With DFT-HSE06, we obtain for a neutral Sn-on-Nb antisite (Sn_{Nb}) in NbNiSn intermetallic [P63/mmc] (supercell size: 36 atoms, reference: pure elements) (remark: doubtful: it includes the strain energy of another functional's geometry) a ΔEf of 0.86 eV.

With DFT (LDA), we obtain for a neutral Si-site vacancy (V_{Si}) in BaMg4Ge2Si [P4/mmm] (supercell size: 32 atoms, reference: pure elements) (remark: doubtful: it includes the strain energy of another functional's geometry) a ΔEf of 1.83 eV.

Calculations on a neutral Co-site vacancy (V_{Co}) in scandium cobalt silicide (Sc2Co2Si) [P-1] (supercell size: 30 atoms, reference: pure elements) with DFT-PBEsol yield a ΔEf of 1.59 eV.

Calculations on a neutral native Mg interstitial (Mg_{i}) in magnesium lead tin sulfide (MgPb2SnS4) [P-1] (supercell size: 32 atoms, reference: pure elements) with PET-OMat-S (machine-learned potential) yield a ΔEf of 0.54 eV.